Simulation summary

gas-phase dissociative electron attachment e⁻ + Ir(acac)(C2H4) → Ir(acac)⁻ + C2H4, acac: acetylacetonato by PBE0-D3(BJ)//ωB97X-D3(BJ) (remark: not checked against measurements; a ground state's spin is unsure) => thermochemical threshold at 0 K 1.93 eV
amorphous InGaZnO4 of low density (5.53 g/cm³), O atom (bonded to 2 In, 1 Ga and 1 Zn; 3.49 Å from the defect) at interstitial H (charge +1; as a hydroxyl; nearest metals Ga at 2.5 Å, In at 2.7 Å, In at 2.7 Å, In at 2.8 Å and Zn at 3.1 Å) by HSE06 on r2SCAN geometries (remark: such values missed their lab check; a learned potential made the glass) => ¹⁷O quadrupolar coupling constant C_Q 3.02 MHz
cubic AsB in No. 216, nitrogen-for-arsenic substitution (N_As), BTE-RTA, T = 300 K, n_def = 1×10²⁰ cm⁻³, defect charge -1, spin moment 1 μ_B, off-site N, scattering by free carriers excluded by r2SCAN + T-matrix and Boltzmann transport (remark: this method missed its lab check on dopants that give free carriers; leaves out scattering by the defect's spin or reorientation) => ν at 50% cumulative κ_L 2.8 THz, phonon MFP at 50% thermal conductivity accumulation 310 nm
Ga2LaNi in No. 65, at the r2SCAN equilibrium geometry, lattice constants ordered a < c < b by r2SCAN+SOC => Fermi velocity averaged over the Fermi surface 4.51 ×10⁵ m/s
bare Co(0001), (cyclopentadienyl)trimethoxohafnium adsorbed, 0.84 nm² cell, gas at 10 Pa by transition-state theory on optB88-vdW//r2SCAN+rVV10 (remark: not checked against measurements; crowded by its periodic images) => log10 of the equilibrium fractional coverage of the molecular (non-dissociated) precursor state at 250 °C, ignoring its reactions -1.2
gas-phase dissociative electron attachment e⁻ + GaBr3(SMe2) → GaBr2(SMe2)⁻ + Br by PBE0-D3(BJ)//ωB97X-D3(BJ) (remark: not checked against measurements) => thermochemical threshold at 0 K 1.21 eV
(101) face of alpha-cristobalite SiO2 carrying 4.9 hydroxyls per square nanometre as single silanols, Cl atom (in Cl3GeH2HfO3; bonded to Hf; accepting an H bond from O; one of 3 alike) of the adsorbed product of the step Ge-O-H* + HfCl4 → Ge-O-HfCl3* + HCl (earlier: GeCl4 binds at O-H and loses Cl as HCl, then H2O replaces the grafted group's Cl with OH, releasing HCl (three times)), surface coverage 0.61 nm⁻² by r2SCAN+rVV10 (remark: the product may have lower forms) => bonded Cl–Hf distance 2.42 Å, d(H···A) of the H-bond accepted from O 2.20 Å, vertical distance above the highest heavy atom of the adsorbate-free surface 1.2 Å
AlRh in No. 221, free-standing wire, 0.8 nm across and running along [110],, wire stoichiometry Al8Rh8, 16 atoms in the 1D unit cell by PBEsol on rescaled r2SCAN geometries => Fermi-level DOS per atom 0.364 states/(eV atom)
clean (111) facet of Pt, reaction Ru(dmbd)(CO)3 → Ru(dmbd)(CO)2* + CO* (Ru(dmbd)(CO)3 = tricarbonyl(2,3-dimethylbutadiene)ruthenium), lateral cell area 1.07 nm², under 10 Pa of gas by transition-state theory on optB88-vdW//r2SCAN+rVV10 (remark: r2SCAN+rVV10 missed its lab check on sticking probabilities; its electronic state is in doubt; the adsorbed molecule has a nearly broken bond) => k_B T² d ln k/dT for the reaction from the adsorbed state at 250 °C 0.17 eV, log10 of the first-order rate constant for reaction of the adsorbed species, in s⁻¹, at 250 °C 11.3
HfO4Si in No. 141, nitrogen-for-oxygen substitution (N_O), charge 0, spin 1/2, about Cs symmetry, nucleus: Hf with 7 O at 2.10 to 2.29 Å and 1 N at 2.16 Å, 2.16 Å from the atom with the most spin by DD-PBE0 on HSE06 geometries => N↑ − N↓ in the atom's Voronoi cell -0.002 electrons
Al2O3 on (001)-oriented Si, O atom (bonded to 3 Al at 1.75 to 1.85 Å; 7.1 Å into the amorphous Al2O3 from the interface) in a stack by HSE06 ΔSCF (remark: atoms' shifts narrowly missed their lab check; one small model of the interface) => O 1s chemical shift from the average binding energy in the bulk-like region of the amorphous Al2O3 0.43 eV
Ta(NtBu)(NEt2)3 adsorbed on bare W(110), coverage 0.67 per nm², intact by r2SCAN+rVV10 => net charge of the adsorbed species by Bader partitioning -0.77 e, work function shift upon adsorption -1.89 eV
amorphous Si3N4 film surface with NH2 and NH site densities of 4.3 and 4.3 nm⁻², respectively, reaction N-H* + MoCl5 → N-MoCl4* + HCl at a full inhibitor layer of benzenethiol (bound by PhSH + NH2* → C6H5S* + NH3; 3.4 per nm²), 1.16 nm² surface unit cell by optB88-vdW//r2SCAN+rVV10 (remark: not checked against measurements; its edge-sharing tetrahedra may be unusually reactive; one patch of a glass that a learned potential made; the slab has a lower form) => TS energy relative to separated reactants 1.83 eV, surface reaction barrier starting from the adsorbed state 2.58 eV, ΔE‡ shift of the TS level by the inhibitor (inhibited − uninhibited, best site on each) 2.85 eV, reaction energy from the separated reactants to the adsorbed products 1.60 eV, reaction energy from the separated reactants to the separated products 1.19 eV
gaseous Hf(NEtMe), name: (ethylmethylamido)hafnium by CCSD(T)//ωB97X-D3(BJ) (remark: not checked against measurements; spin-contaminated) => ionisation energy (vertical) 5.96 eV, adiabatic ionization energy 5.89 eV
H-covered Si(001)-2×1, reaction SiH2(g) + H* → SiH3* (insertion in a surface bond) at a surface Ge atom next to Ge, surface cell area 2.36 nm² by r2SCAN+rVV10 (remark: not checked against measurements; no saddle was found) => activation energy from the start of the reaction path 0.00 eV
gaseous TiI3⁻, triplet, anion of: titanium triiodide by ωB97X-D3(BJ) => Hirshfeld partial charge on titanium 0.10 e, least positive Hirshfeld partial charge among the iodine atoms -0.38 e, maximum Hirshfeld atomic charge q_max(I) -0.34 e, Ti Hirshfeld spin population 1.87, lowest Hirshfeld spin population (N_α − N_β) on one I atom 0.02, highest Hirshfeld atomic spin density on any I atom 0.06
SiI3N(CH3)2 on Si-terminated TaSi2(10-12) by RPBE//rev-vdW-DF2 (remark: the same calculation in rev-vdW-DF2 missed its lab check) => adsorption energy E_ads (negative = bound) 0.54 eV, E_f vs. CH4(g), NH3(g), SiH4(g), HI(g) and H2(g) 0.76 eV
dissociation of IrO2Cl2 into IrOCl2 and O in the gas phase by B2GP-PLYP-D3(BJ)//ωB97X-D3(BJ) (remark: not checked against measurements; spin-contaminated) => bond dissociation energy at 0 K 3.07 eV
heavily doped InAs (F-43m) with 3.7% substitution of As by Ge ([Ge] = 6.6×10²⁰ cm⁻³), regular array of uncharged dopant atoms, r2SCAN+rVV10-optimized cell of the undoped host, spin-orbit effects omitted by LAK on r2SCAN geometries (remark: not checked against measurements) => depth of E_F below the valence-band edge for rigid undoped-host bands with the same hole count 0.196 eV, DOS(E_F) of the pristine host under equivalent rigid-band hole doping 5.2e+21 per eV per cm³
amorphous In-Zn-O with In:Zn = 1:2, O atom (bonded to 3 In and 1 Zn; 3.31 Å from the defect) at interstitial H (charge -1; as H on metal; nearest metals Zn at 1.7 Å, Zn at 1.7 Å, Zn at 1.8 Å, Zn at 2.8 Å and In at 3.2 Å) by r²SCAN (remark: not checked against measurements; a learned potential made the glass; it may ionize in a larger cell; usually not the lowest form at this charge; without the cell's charged background, about 0.2 eV higher per unit of positive charge; with the core hole its sign may differ) => O 1s binding energy shift without final-state effects, relative to the O average in the defect-free film -0.16 eV, initial-state O 1s core-level binding energy shift relative to the same atom in the defect-free structure -0.10 eV
reaction Ti(CH3)Cl2* → TiCl2* + CH3* on Al-terminated γ-TiAl(110) by r2SCAN+rVV10//rev-vdW-DF2 (remark: this method puts whole depositions too far uphill; the energy of spin polarization is rev-vdW-DF2's; the slab's lower magnetic state isn't used) => reaction energy with each species adsorbed separately 0.38 eV
polar orthorhombic (Pca21) HfO2 with Y on 6.25% of the cation sites, compensating vacancies on 1.56% of the O sites and uncompensated vacancies on 1.56% of the O sites, stress-free, one quasi-random Hf30Y2O62 cell by HSE06 (remark: not checked against measurements) => computed bandgap (counting any defect levels) 2.34 eV
substitutional Al on the Sc site at the Σ5 (210)[001] symmetric tilt grain boundary in L1₂-ordered Al3Sc, Γ = 1/1.12 nm⁻² (antisite atoms) by r²SCAN (remark: not checked against measurements; the antisite atom relaxes over 1 Å off that site) => energy of the solute at its most stable segregation site minus that on a substitutional site in bulk Al3Sc -0.44 eV
non-crystalline In2O3, In atom (bonded to 6 O; 3.76 Å from the defect) at an O vacancy holding one H (charge +1; as H on metal; the missing O was bonded to 4 In; nearest metals In at 1.9 Å, In at 2.2 Å, In at 2.3 Å, In at 2.5 Å and In at 3.7 Å) by HSE06 on r2SCAN geometries (remark: such values missed their lab check, which had only other elements; a learned potential made the glass) => indium-115 quadrupolar coupling C_Q 160 MHz
O vacancy near the interface of amorphous Al2O3 on the (001) surface of bixbyite In2O3, z = 1.9 Å into amorphous Al2O3, with z = 0 at interface 1 by TASK (remark: one site in one model; one charge is only metastable; includes a wider rearrangement of the stack; a lower structure may be missing; the same calculation in HSE06 missed its lab check) => E(+2/0) − E_V in bixbyite In2O3 3.93 eV
clean (0001) facet of Ru, RuO4 adsorbed on a full inhibitor layer of benzaldehyde (bound by benzaldehyde → C7H5O* + ½ H2; 2.5 per nm²), lateral cell area 1.57 nm², under 10 Pa of gas by transition-state theory on r2SCAN+rVV10 (remark: not checked against measurements; with estimated vibrations) => log10 of the equilibrium fractional coverage of the molecular (non-dissociated) precursor state at 250 °C, ignoring its reactions 0.0
one tungsten atom incorporated on the nickel sublattice of NiSi at 3.3 Å below the Ni/Si-terminated (010) face, axis convention b < a < c by rev-vdW-DF2 (remark: this method missed its lab check on pure metals) => reaction energy for substituting W for Ni, consuming solid W and forming ferromagnetic solid Ni 2.05 eV, energy of the impurity at this site relative to the same kind of site 5.0 Å deep (negative means more stable here) -0.14 eV
the gas-phase dissociative ionization e⁻ + Te(OMe) → Te + OCH3⁺ (rearranged) + 2 e⁻ by PBE0-D3(BJ)//ωB97X-D3(BJ) (remark: not checked against measurements) => thermochemical threshold at 0 K 9.39 eV
monoclinic HfO2 (P21/c) in which aluminum takes 12.5% of the metal sites by successively filling neighboring metal planes normal to the polar phase's c axis and is compensated by vacancies at 3.12% of the oxygen positions, Hf28Al4O62 periodic cell, no epitaxial constraint, relaxed lattice by r2SCAN+rVV10 (remark: not checked against measurements) => shortest pseudocubic lattice parameter 5.067 Å, b_pc (a_pc ≤ b_pc ≤ c_pc) 5.104 Å, longest pseudocubic lattice parameter 5.295 Å
the gas-phase dissociative electron attachment e⁻ + C5F10O → i-C3F7⁻ + CF3CO, parent molecule: perfluoro(3-methyl-2-butanone) by B2GP-PLYP-D3(BJ)//ωB97X-D3(BJ) (remark: not checked against measurements) => thermochemical threshold at 0 K 0.69 eV
the Σ33 (714)[11-2] symmetric tilt grain boundary in bcc Mo by r²SCAN => nearest-neighbor Mo-Mo distance (shortest) 2.42 Å
amorphous mixed oxide of indium, gallium and zinc in the atomic proportions 1:1:2, O atom (neighbours Zn at 1.88 Å (which has 3 O), Zn at 1.98 Å (4 O), Zn at 2.07 Å (4 O), In at 2.17 Å (6 O); 3.48 Å from the defect) at an O vacancy holding one H (charge -1; as H on metal; the missing O was bonded to 2 In and 2 Zn; nearest metals In at 1.7 Å, Zn at 1.9 Å, Zn at 2.0 Å, Zn at 2.6 Å and Zn at 3.3 Å) by HSE06 on r2SCAN geometries (remark: such values missed their lab check; a learned potential made the glass; it may ionize in a larger cell; metals trap two of the electrons, and in HSE06 such forms are almost never as stable as charge +1; includes a lasting rearrangement of the glass) => ¹⁷O quadrupolar coupling constant C_Q 2.06 MHz, asymmetry η_Q of the quadrupole coupling tensor 0.47